First-principles data

HSE06 gives monoclinic K4InBr2Cl3 (space group C2/m) an enthalpy of mixing ΔH_mix from the I4/m end members K4InBr5 and K4InCl5 of 5.471 meV atom⁻¹.